{"compound": "PdP2O6", "space_group": "Pmna", "system": "+3% uniaxial strain along [100], other dimensions held", "method": "HSE", "calculated smallest direct gap [eV]": 3.902, "energy difference ΔE with respect to the unstrained lattice [meV per atom]": 6.015, "uniaxial stress (tension positive) [GPa]": 4.519}
{"compound": "AuCaB", "space_group": "P-6m2, No. 187", "method": "HSE", "remark": "doubtful", "⟨vF⟩ [10⁵ m/s]": 6.747}
{"compound": "AlNi₂Mn", "space_group": "Fm-3m, No. 225", "method": "r²SCAN", "remark": "without LO-TO splitting", "highest optical phonon frequency at Γ [1/cm]": 323}
{"compound": "AlGa₂InP₄", "space_group": "C2/m, No. 12", "system": "fixed InGa₂AlAs₄ cell", "method": "r²SCAN", "density of states N(E) averaged over approximately EF ± 0.2 eV [states/eV per atom]": 0.317}
{"compound": "PbBrI", "space_group": "R-3m, No. 166", "system": "under biaxial strain of +1% in the (0001) plane", "method": "rVV10", "remark": "without LO-TO splitting", "highest optical phonon frequency at Γ [1/cm]": 127}
{"compound": "2H-copper(I) aluminate", "method": "HSE06+BSE", "EB of the lowest-lying direct exciton [eV]": 0.541, "spectral position of the lowest-energy bright exciton [eV]": 3.637, "real part of the complex refractive index at 589 nm with excitonic effects": 2.442}
{"compound": "Sn2Ge5Si", "space_group": "P3m1", "system": "+1.5% uniaxial strain along [0001]", "method": "HISS", "calculated band gap Eg [eV]": 0.00}
{"compound": "AlGa₃P₃Sb", "space_group": "R3m, No. 160", "system": "fixed Ga₃AlP₃As cell", "method": "GGA-PBEsol", "density of states N(E) averaged over approximately EF ± 0.2 eV [states/eV per atom]": 0.050}
{"compound": "SnHgSe", "space_group": "Cmme, No. 67", "system": "under biaxial strain of -2% in the (001) plane", "method": "r2SCAN+rVV10", "density of states N(E) averaged over approximately EF ± 0.2 eV [states/eV per atom]": 0.140, "energy difference ΔE with respect to the unstrained lattice [meV per atom]": 8.708, "average of the two in-plane principal stresses (tension taken as positive) [GPa]": -2.693}
{"compound": "CdCu₂GeTe₄", "space_group": "I-42m, No. 121", "method": "r²SCAN", "calculated smallest direct gap [eV]": 0.158}
{"compound": "B₄P₂AsSb", "space_group": "Amm2, No. 38", "system": "at p = 2.5 GPa", "method": "r²SCAN", "remark": "without LO-TO splitting", "highest optical phonon frequency at Γ [1/cm]": 772}
{"compound": "GaRbGeBr₆", "space_group": "P312, No. 149", "method": "PET-OMat-S (machine-learned potential)", "ΔEf [eV atom⁻¹]": -1.06}
{"compound": "CuTl3Sb2Te2", "space_group": "P-4m2", "system": "on the lattice of CuIn3Sb2Te2", "method": "WC", "calculated band gap Eg [eV]": 0.00}
{"compound": "AgYCaSrSe₄", "space_group": "P2/m, No. 10", "method": "GGA-PBEsol", "harmonic mean of the directional hole effective masses [m_0]": 0.502, "GH [GPa]": 26.50, "E_VRH [GPa]": 68.94, "frequency of the highest optical mode at Γ in the computed cell [1/cm]": 230.1, "ΔE_mix vs. P2/m Ca₂YAgSe₄ and P2/m Sr₂YAgSe₄ [meV per atom]": -7.884, "Voigt-Reuss-Hill Poisson ratio ν_VRH": 0.301}
{"compound": "SrNbNO2", "space_group": "I4cm", "system": "+1% uniaxial strain along [110], other dimensions held", "method": "HSE", "remark": "without LO-TO splitting", "highest optical phonon frequency at Γ [1/cm]": 960}
{"compound": "Cu₂TlCsBr₃Cl", "space_group": "P1, No. 1", "system": "under biaxial strain of +1.2% in the (001) plane", "method": "HSE", "calculated smallest direct gap [eV]": 3.986}
{"compound": "VSTe", "space_group": "P-6m2, No. 187", "method": "HSE06+D3(BJ)", "ΔEf [eV atom⁻¹]": -0.73}
{"compound": "PbSiGe₂", "space_group": "Pmm2, No. 25", "method": "r²SCAN", "calculated band gap Eg [eV]": 0.00}
{"compound": "AlBPSb", "space_group": "P3m1, No. 156", "system": "under biaxial strain of -1% in the (0001) plane", "method": "r²SCAN", "volume per atom [Å³/atom]": 19.2}
{"compound": "PbThK₂SeS₃", "space_group": "Pm, No. 6", "method": "r²SCAN", "average nearest-neighbor distance at the 6-coordinate Pb site [angstrom]": 3.010}
{"compound": "Pb5SnTe6", "space_group": "C2/m", "system": "+2.25% biaxial strain in the (100) plane", "method": "HSE", "calculated band gap Eg [eV]": 0.75}
{"compound": "MgCdZn3Se5", "space_group": "R3m", "method": "r²SCAN", "wavenumber of the lowest-lying optical phonon at the Brillouin zone centre (negative if imaginary) [1/cm]": 28.32, "average high-frequency dielectric constant": 5.936, "static refractive index n(0) averaged over directions": 2.436}
{"compound": "copper indium sulfide", "space_group": "Pmn2₁, No. 31", "experiment": "CuInS2 (chalcopyrite, I-42d): band gap 1.55 eV", "method": "HSE", "calculated smallest direct gap [eV]": 0.222}
{"compound": "AuLiC₂", "space_group": "P-6m2, No. 187", "method": "HSE", "calculated smallest direct gap [eV]": 2.631}